DFT results

| compound | space group | system | method | remark | ΔH_f [eV/atom] | expt. |
|---|---|---|---|---|---|---|
| Co1 Ni1 Pt1 | P3m1 | - | PBEsol | - | 0.01 | - |
| B4 N3 P1 | Pm-3m | - | MACE-MPA-0 (machine-learned potential) | - | 1.15 | - |
| MgSiO3 | R32 | - | PBE | - | -2.62 | MgSiO3 (phase not stated): formation enthalpy = -1548 kJ/mol (298 K) |
| Pd1 Sb2 | Pa-3 | - | PET-OMat-S (machine-learned potential) | - | -0.33 | - |
| Ca2 Hf1 S6 Zr1 | R3 | - | r2SCAN | doubtful: it includes the strain energy of another functional's geometry | -2.01 | - |
| SnGeSSe | P21/m | - | PET-OMat-S (machine-learned potential) | doubtful: it includes the strain energy of another functional's geometry | -0.33 | - |
| Hf2S2SeTe | Pm | sheet, 1 layer | LDA | doubtful: it includes the strain energy of another functional's geometry | -1.32 | - |
| Al8 Co1 Cu1 Rh2 | Cmmm | - | AM05 | doubtful: it includes the strain energy of another functional's geometry | -0.41 | - |
| C1 N2 V1 W2 | Amm2 | - | PET-OMat-S (machine-learned potential) | - | -0.44 | - |
| S2 V1 | P-3m1 | - | LDA | - | -1.07 | - |
| Bi3 Sb1 Se3 Te3 | Pm | - | PBE+D3(BJ) | - | -0.26 | - |
| Hf4 Sn3 | P6/mmm | - | LDA | doubtful: it includes the strain energy of another functional's geometry | -0.13 | - |
| As3 Br3 Ca2 Si2 | Cm | - | LDA | doubtful: it includes the strain energy of another functional's geometry | -0.84 | - |
| S4 Sn1 Zr1 | C2/m | freestanding sheet, 1-layer | MACE-MPA-0 (machine-learned potential) | doubtful: it includes the strain energy of another functional's geometry | -0.90 | - |
| In3 Sb1 Se10 Sn4 | Pm | - | revPBE | doubtful: it includes the strain energy of another functional's geometry | -0.35 | - |
| Cd2 Hg3 Mg1 S6 | Cm | - | PBEsol | - | -0.55 | - |
| C1 Si3 | Pmn21 | - | PET-OMat-S (machine-learned potential) | - | 0.14 | - |
| Al2 N6 Sc3 Y1 | Pm | - | PBE | - | -1.49 | - |
| In4 S3 Te3 | P1 | - | SevenNet-0+D3(BJ) (machine-learned potential) | - | -0.42 | - |
| Mo1 Te4 Ti1 | C2/m | - | PET-MAD-S 1.6 (machine-learned potential) | doubtful: it includes the strain energy of another functional's geometry | -0.51 | - |
| Al1 In1 N6 Sc2 Y2 | Cm | - | vdW-DF-C09 | doubtful: it includes the strain energy of another functional's geometry | -1.71 | - |
| Cr1 Fe2 | Fmmm | - | PBEsol | not the ground state | 0.04 | - |
| O6 Ru1 Sn1 Sr2 | I4/m | - | r2SCAN | doubtful: it includes the strain energy of another functional's geometry | -2.25 | - |
| Ba1 Ga3 Sn2 | P-3m1 | - | rVV10 | doubtful: it includes the strain energy of another functional's geometry | -0.29 | - |
| Cl2 N2 Sn1 Zr1 | C2/m | - | PBE+D3(BJ) | - | -1.09 | - |
| B2 RuSi | - | - | PET-OMAD-S (machine-learned potential) | - | -0.72 | RuSi (phase not stated): formation enthalpy = -67 kJ/mol (298 K) |
| Ba1 O6 Sr1 Ti1 Zr1 | Pmmm | - | revPBE | - | -3.17 | - |
| Ti2TaNbSi8 | Pm | - | MS2 | doubtful: it includes the strain energy of another functional's geometry | -0.32 | - |
| Al5 Co4 Nb3 | Pm | - | optB88-vdW | doubtful: it includes the strain energy of another functional's geometry | -0.26 | - |
| Au2 Cl3 I3 Rb2 | P1 | - | PBEsol | - | -0.95 | - |
| N4 Sn3 | P31c | - | PBEsol | - | 0.23 | - |
| Cl3 Cs2 Li1 | Cmcm | - | PBE | - | -1.93 | - |